Computed values

According to AM05+U, Ba2MnSnO6 in P-3m1, #164 has a largest atomic spin magnetic moment of 3.155 μ_B.